| crystal | space group | theory | result |
|---|---|---|---|
| RuBe3 | Pmmn, No. 59 | Meep, on r2SCAN | image contrast of the mask's dense lines 95.1 %; mask-induced best-focus difference between two pitches 7.3 nm |
| WNiB2 | Pnma | Meep, on r2SCAN | image contrast of the mask's dense lines 96.6 %; mask-induced best-focus difference between two pitches 5.5 nm |
| Hf2TiPt3Zn3 | Cmcm | Meep, on r2SCAN | image contrast of the mask's dense lines 93.7 % |
| Sn3Ge | P-4m2, No. 115 | Meep, on r2SCAN | image contrast of the mask's dense lines 93.0 %; mask-induced best-focus difference between two pitches 17.1 nm |
| Y2Ir3Cu | R-3m, No. 166 | Meep, on r2SCAN | image contrast of the mask's dense lines 94.6 %; mask-induced best-focus difference between two pitches 6.9 nm |
| MnNi4Ga3 | R-3m | Meep, on r2SCAN | image contrast of the mask's dense lines 94.7 %; mask-induced best-focus difference between two pitches 5.9 nm |
| MnRuSn | Pnma, No. 62 | Meep, on r2SCAN | image contrast of the mask's dense lines 94.4 %; mask-induced best-focus difference between two pitches 6.9 nm |
| HfTa3Ir4Sn4 | P-43m, No. 215 | Meep, on r2SCAN | image contrast of the mask's dense lines 91.9 %; mask-induced best-focus difference between two pitches 7.5 nm |